{"compound": "hexagonal GaN (P63mc) with Hf substituting for 2.78% of the Ga atoms (1.2×10²¹ cm⁻³)", "system": "periodic array of neutral dopants, at the undoped r2SCAN lattice, no spin-orbit coupling", "method": "HSE06 on r2SCAN geometries", "remark": "this method missed its lab check", "Fermi level above the valence band edge [eV]": 4.481, "rise of the absorption edge [eV]": 1.481, "optical effective mass of the electrons [m_e]": 0.442, "unscreened plasma energy [eV]": 1.95}
{"compound": "SiH3N(CH3)2* → SiH2N(CH3)2* + H* on F-precovered, Si-terminated Mo3Si(110) (14.8 F/nm²)", "system": "1.35 nm² cell", "method": "r2SCAN+rVV10//rev-vdW-DF2", "remark": "the same calculation in rev-vdW-DF2 missed its lab check on clean surfaces' barriers; the surface itself rearranges; the layer rearranges into a lower form than its reference; an adsorbed state may be short-lived; it may split as it lands; counts from the reactant's rearranged layer; the top may be too high, as its layer is in a higher form than the reactant's; may include a further rebuilding of the surface; the saddle is mainly another motion than the bond's breaking", "activation barrier from the adsorbed reactant [eV]": 0.79}
{"compound": "amorphous ternary oxide containing gallium and zinc in a mole ratio of 2 to 1", "system": "Zn atom (bonded to 4 O at 1.93 to 2.02 Å), defect-free, quenched sample 6", "method": "r2SCAN with semicore states", "remark": "such values missed their lab check; a learned potential made the glass", "quadrupole coupling C_Q of ⁶⁷Zn [MHz]": 12.5}
{"compound": "rhombohedral bismuth selenide", "system": "substitutional chlorine impurity at the selenium site (Cl_Se), on the 6c site with 3 Bi neighbours at a mean 2.85 Å, in the growth that favours it most, with chemical potentials relative to the elements of -1.72 eV for Cl and -0.73 eV for Se", "method": "r2SCAN+rVV10 with HSE06 band edges", "remark": "not checked against measurements", "formation energy with Fermi level at valence band top (charge +1) [eV]": -0.40, "formation energy with Fermi level in mid gap [eV]": 0.01}
{"compound": "Ru(0001)-(2×2) with 0.25 ML of O in hcp sites", "system": "O atom (in a molecule with no bond to the surface; bonded to C and Si) of intact adsorbed SiMe3(OEt), coverage 0.99 per nm²", "method": "RPBE ΔSCF on r2SCAN+rVV10 geometries", "remark": "not checked against measurements", "core-level O 1s binding-energy shift (relative to O bonded to C and Si in gaseous SiMe3(OEt), after adding the adsorbate-free surface's work function) [eV]": -0.49}
{"compound": "amorphous SiO2 surface at a coverage of 4.1 OH per nm²", "system": "C atom (in CH5OSi; bonded to 3 H and Si) of the adsorbed product of the step O-SiHMe(OEt)* + H2O → O-SiHMe(OH)* + EtOH (earlier: SiHMe(OEt)2 binds at O-H and loses OEt as EtOH), coverage 0.69 per nm²", "method": "r2SCAN on r2SCAN+rVV10 geometries", "remark": "one small patch, and a learned potential made the glass; the surface is metastable, as it has a lower form; the product may have lower forms", "Bader charge of C (ground state) [e]": -0.77, "Bader charge of C (with the core hole, counting its charge) [e]": -1.41, "adsorbate's gain of Bader electrons with the core hole (which overstates the charge transfer)": 0.08}
{"compound": "CHCHCHCHCCHCH surface species on NiSi(010) with Ni and Si in the outermost layer (axis lengths b < a < c)", "method": "r2SCAN+rVV10//rev-vdW-DF2", "remark": "the same calculation in rev-vdW-DF2 missed its lab check", "formation energy (against CH4(g) and H2(g)) [eV]": 7.36}
{"compound": "ordered Hf0.5Zr0.5O2", "space_group": "No. 7", "system": "lanthanum–magnesium defect pair (La_Hf–Mg_Hf), polar orthorhombic phase, Hf and Zr in alternate (001) planes, charge 0, spin 1/2, about C1 symmetry, nucleus: O with 2 Zr at 2.03 to 2.04 Å and 1 La at 2.36 Å, 2.61 Å from the atom with the most spin", "method": "HSE06 hybrid DFT", "remark": "a lower, rearranged state exists", "isotropic ¹⁷O hyperfine coupling a [MHz]": -6.06, "axial ¹⁷O hyperfine coupling b (A∥ = a + 2b) [MHz]": -5.23, "quadrupole coupling eQVzz/h of ¹⁷O [MHz]": 0.99, "field-gradient asymmetry η": 0.30, "net spin on the atom (in its Voronoi cell) [electrons]": 0.029, "net s spin on the atom (in its PAW sphere) [electrons]": 0.001}
{"compound": "Si3N4 (amorphous, 4.3 NH2 + 4.3 NH per nm²)", "system": "C atom (in a molecule with no bond to the surface; bonded to H, O and 2 C) of intact adsorbed iPrOH, coverage 0.86 per nm²", "method": "HSE06 ΔSCF on r2SCAN+rVV10 geometries", "remark": "its lab check passed, but had no case like this; one small patch, and a learned potential made the glass; the surface is metastable, as it has a lower form", "core-level C 1s binding energy (from the vacuum level of the adsorbate-free surface, calibrated to one measured line) [eV]": 290.83}
{"compound": "amorphous ternary oxide containing indium and gallium in a mole ratio of 1 to 5", "system": "Ga atom (bonded to 4 O; 2.33 Å from the defect) at interstitial H (charge +1; as a hydroxyl; nearest metals Ga at 2.3 Å, Ga at 2.5 Å, Ga at 2.6 Å, Ga at 2.7 Å and Ga at 2.9 Å)", "method": "LAK on r2SCAN geometries", "remark": "such values missed their lab check; a learned potential made the glass", "quadrupole coupling C_Q of ⁷¹Ga [MHz]": 20.6}
{"compound": "amorphous ternary oxide containing indium and gallium in a mole ratio of 2 to 1", "system": "In atom (neighbours O at 2.13, 2.14, 2.17, 2.20, 2.24 and 2.62 Å; nearest metal Ga at 3.01 Å; 4.86 Å from the defect) at an O vacancy holding one H (charge 0; as H on metal; the missing O was bonded to 2 In and 2 Ga; nearest metals Ga at 1.9 Å, Ga at 2.1 Å, In at 2.2 Å, In at 2.6 Å and Ga at 3.4 Å)", "method": "LAK on r2SCAN geometries", "remark": "not checked against measurements; a learned potential made the glass; the structure isn't a minimum in HSE06; it may ionize in a larger cell; the isotropic part lacks core polarization; this form is never the stable one in HSE06", "isotropic ¹¹⁵In hyperfine coupling [MHz]": 144, "principal ¹¹⁵In hyperfine value (smallest in size) [MHz]": 141, "principal ¹¹⁵In hyperfine value (middle in size) [MHz]": 141, "principal ¹¹⁵In hyperfine value (largest in size) [MHz]": 150}
{"compound": "alpha-AlF3(11-20)", "system": "reaction Al* + F* + HI(g) → AlI* + HF(g) at a top Al atom (originally bonded to 5 F), 1.39 nm² cell", "method": "ωB97M-V//r2SCAN+rVV10", "remark": "not checked against measurements", "reaction energy of the ligand's uptake [eV]": 0.31}
{"compound": "bare Au(111) surface", "system": "ordered monolayer of the carboxylic acid C12H24O2 (R-COOH → RCOO* + ½ H2, R = undecyl), 4.58 molecules per nm², 1 per cell", "method": "rev-vdW-DF2", "remark": "this kind of calculation missed its lab check; such tilts were far too large; without the herringbone reconstruction", "tilt of the tails from the surface normal [degrees]": 37}
{"compound": "polar orthorhombic (Pca21) Hf0.5Zr0.5O2 with Sr on 6.25% of the cation sites and compensating vacancies on 3.12% of the O sites", "system": "(001) film at -2% biaxial strain, one quasi-random Hf15Zr15Sr2O62 cell, uniform polarization reversal with oxygen crossing the cation planes, through Pbcm", "method": "GGA-PBEsol", "remark": "not checked against measurements", "switching barrier [meV per formula unit]": 115.9, "energy of the reversed state relative to the start, with the dopants left in place [meV per formula unit]": 0.3, "spontaneous polarization (half the charge switched along c) [μC/cm²]": 61.5}
{"compound": "amorphous 5:1:6 indium-gallium-zinc oxide", "system": "In atom (bonded to 5 O; to 6 O without the defect; 3.14 Å from the defect) at interstitial H (charge -1; as H on metal; nearest metals Zn at 1.7 Å, Zn at 1.9 Å, In at 2.3 Å, Zn at 2.5 Å and Zn at 3.1 Å)", "method": "r2SCAN meta-GGA", "remark": "not checked against measurements; a learned potential made the glass; usually not the lowest form at this charge; includes a lasting rearrangement of the glass; without the cell's charged background, about 0.2 eV higher per unit of positive charge; with the core hole its sign may differ", "initial-state In 1s binding-energy shift (relative to its element's mean in the defect-free film) [eV]": -0.22, "initial-state In 1s binding-energy shift (relative to the same atom without the defect) [eV]": -0.12}
{"compound": "amorphous In-Zn oxide (In:Zn = 1:5)", "system": "O atom (bonded to 1 In and 3 Zn; 3.26 Å from the defect) at an O vacancy (charge 0; the missing O was bonded to 4 Zn; nearest metals Zn at 1.6 Å, Zn at 1.7 Å, Zn at 1.8 Å, Zn at 2.5 Å and In at 3.0 Å)", "method": "r2SCAN meta-GGA", "remark": "such values missed their lab check; a learned potential made the glass; it may ionize in a larger cell; the sign means little, as η is near 1", "quadrupole coupling C_Q of ¹⁷O [MHz]": -2.19, "field-gradient asymmetry η": 0.98}
{"compound": "bromellite (beryllium oxide)", "system": "boron–fluorine defect pair (B_Be–F_O), charge 0", "method": "r2SCAN meta-GGA", "remark": "such values missed their lab check", "initial-state O 1s binding-energy shift from the perfect crystal (one atom 1.5 Å from the defect's centre) [eV]": -0.32, "initial-state O 1s binding-energy shift from the perfect crystal (one atom 1.8 Å from the defect's centre) [eV]": 0.34, "initial-state O 1s binding-energy shift from the perfect crystal (one atom 1.9 Å from the defect's centre) [eV]": 0.51, "initial-state O 1s binding-energy shift from the perfect crystal (mean over 2 atoms 3.4 Å from the defect's centre) [eV]": 0.20, "initial-state O 1s binding-energy shift from the perfect crystal (mean over 2 atoms 3.7 Å from the defect's centre) [eV]": 0.16, "initial-state O 1s binding-energy shift from the perfect crystal (one atom 3.9 Å from the defect's centre) [eV]": -0.57}
{"compound": "amorphous 4:1:1 indium-gallium-zinc oxide", "system": "O atom (bonded to 4 In; 3.23 Å from the defect) at an O vacancy (charge 0; the missing O was bonded to 4 In; nearest metals In at 1.9 Å, In at 2.2 Å, In at 2.3 Å, In at 2.7 Å and In at 3.9 Å)", "method": "r2SCAN meta-GGA", "remark": "such values missed their lab check; a learned potential made the glass", "quadrupole coupling C_Q of ¹⁷O [MHz]": 1.52, "field-gradient asymmetry η": 0.35}
{"compound": "initially clean TiN(100) surface with Cl added to a coverage of 2.8 × 10¹⁴ cm⁻²", "system": "recoil ejection of TiCl from the surface, kick along the outward normal to the group TiCl as a whole, which has 5 Ti-N bonds to the surface and whose Ti lies 2.31 Å below the highest atom, 0.71 nm² cell at 0 K", "method": "r2SCAN meta-GGA", "remark": "not checked against measurements", "frozen-atom removal energy (to take neutral TiCl far away with every atom frozen) [eV]": 8.09}
{"compound": "clean rutile SnO2(110)", "system": "C atom (in C3H9Si; bonded to 3 H and Si; C-Si 1.85 Å; one of 2 alike) of reacted SiMe3Cl (split into C3H9Si (on O) and Cl (on Sn)), coverage 0.78 per nm²", "method": "HSE06 ΔSCF on r2SCAN+rVV10 geometries", "remark": "not checked against measurements; other products may be lower", "core-level C 1s binding-energy shift (relative to C bonded to 3 H and Si in gaseous SiMe3Cl) [eV]": -0.61}
{"compound": "surface reaction NiCl2(ads) → NiCl(ads) + Cl(ads) on Al/Ni-terminated NiAl(110) with 22.4 Ni adatoms per nm²", "system": "0.94 nm² cell", "method": "harmonic transition-state theory on rev-vdW-DF2", "remark": "this method missed its lab check on clean surfaces' barriers; the surface itself rearranges; the layer rearranges into a higher form than its reference, and a lower one may exist; an adsorbed state may be short-lived; the saddle has no imaginary mode on a rigid slab; the program warned about an electronic state; the saddle is mainly another motion than the bond's breaking", "log10 of the forward rate constant in s⁻¹ (200 °C)": 9.7, "log10 of the forward rate constant in s⁻¹ (300 °C)": 10.1, "log10 of the forward rate constant in s⁻¹ (400 °C)": 10.5}
{"compound": "reactant complex of the gas-phase oxygen transfer MoCp(CO)(NO) + N2O → MoOCp(CO)(NO) + N2", "system": "singlet", "method": "ωB97M-V//ωB97X-D3(BJ) (ωB97X-V for some structures)", "remark": "not checked against measurements", "enthalpy at 298 K relative to the separated reactants [kJ/mol]": -95.4}
{"compound": "cubic purple plague (AuAl2)", "space_group": "No. 225", "system": "free-standing 0.69 nm thick (111) film, 6 atomic layers, both faces Al-terminated and cut 0.87 Å above the next Au layer", "method": "r2SCAN meta-GGA", "density of states at the Fermi level [states/(eV atom)]": 0.635}
{"compound": "AlSe/SnS2 bilayer with AlSe in the GaSe structure on top, parallel, AbC AbbA stacking", "system": "sites lettered from the bottom, anions in capitals, strained to a common lattice", "method": "rev-vdW-DF2", "remark": "not checked against measurements", "valence band maximum relative to the vacuum above [eV]": -5.995, "conduction band minimum relative to the vacuum above [eV]": -5.352}
{"compound": "GaN(10-10) with all top-layer Ga and N atoms singly terminated by OH and H, respectively", "system": "etch step *Ga + *OH + HF(g) + NH3(g) → *Ga-F + H2O(g) + NH3(g) (HF turning OH into H2O, with NH3 as the proton's relay), 0.99 nm² cell", "method": "r2SCAN+rVV10", "remark": "the saddle covers only a later part of the step", "change in the cell's outward dipole (at the transition state, from the surface before the step) [e Å]": 0.59}
{"compound": "reaction Al(CH3CH(CH2)CH3)3* → Al(CH3CH(CH2)CH3)2* + CH3CH(CH2)CH3* on Al-terminated RuAl(100) precovered with 1.9 tmm per nm²", "system": "1.61 nm² cell, tmm: trimethylenemethane", "method": "RPBE//rev-vdW-DF2", "remark": "the reactant is unbound in this method, so this means little", "activation barrier from the adsorbed reactant [eV]": 1.60}
{"compound": "bare β-Ga2O3(010)", "system": "ordered monolayer of the carboxylic acid C9H18O2 (R-COOH → RCOO* + H*, R = octyl, H* on a surface anion)", "method": "r2SCAN+rVV10 on rev-vdW-DF2 geometries", "remark": "not checked against measurements; the uncoated surface has a lower, rebuilt form; a small difference, which magnifies errors", "reaction energy per added molecule (on going from 1.46 to 2.91 per nm², negative if favourable) [eV]": -2.6, "reaction energy per added molecule (on going from 2.91 to 4.37 per nm², negative if favourable) [eV]": -2.8}
{"compound": "cation-codoped polar orthorhombic Hf0.5Zr0.5O2 containing La (9.38% of cation sites) and V (9.38% of cation sites)", "system": "stress-free, one quasi-random Hf13Zr13La3V3O64 cell", "method": "r2SCAN+rVV10", "remark": "not checked against measurements; the polar phase is strongly distorted", "mean optical permittivity": 5.04}
{"compound": "O_i near the a-HfO2/a-InGa3Zn2O8 interface", "system": "6.3 Å into the amorphous InGa3Zn2O8 from interface 1, bonded to 1 Ga + 1 O at charge +1, bonded to 1 Ga + 1 In + 2 Zn at charge -2", "method": "HSE06 hybrid DFT", "remark": "one site in one model; a metastable level; includes a wider rearrangement of the stack; the defect moves or rebonds away from this site; not converged with the cell's size; its depth differs with its charge; this method missed its lab check; includes rebonding", "vertical level above valence band of amorphous InGa3Zn2O8 (charge -1 to -2) [eV]": 3.18, "relaxation energy after the vertical transition (charge -1 to -2) [eV]": 1.77, "mass-weighted displacement ΔQ between the charge states (-1/-2) [amu^½ Å]": 12.6}
{"compound": "2H-molybdenum disulfide", "space_group": "No. 194", "system": "phosphorus–vacancy defect pair (P_S–V_Mo), 2H polytype, at the measured lattice, charge -3, C1 but nearly Cs symmetry", "method": "r2SCAN meta-GGA", "remark": "the structure may be metastable in r2SCAN", "bond length P-S (at the defect) [Å]": 2.084, "net spin moment [μB]": 0}
{"compound": "SiH3Cl on nickel-terminated δ-Ni2Si(100) (axes b < a < c) with a pre-existing PF3 coverage of 2.9 per nm²", "system": "1.05 nm² cell", "method": "optB88-vdW//rev-vdW-DF2", "remark": "the same calculation in rev-vdW-DF2 missed its lab check on clean surfaces; an adsorbed state may be short-lived; it may split as it lands", "adsorption energy (negative if bound) [eV]": -1.57, "change in adsorption energy from the clean surface (positive if weaker) [eV]": 0.13}
{"compound": "hexagonal cobalt (Co)", "space_group": "No. 194", "system": "in tension along [2-1-10], other stresses relaxed", "method": "GGA-PBEsol", "lowest phonon frequency (over a small supercell's wavevectors without the translations, negative if imaginary, at 7.5% tensile strain) [THz]": 3.25}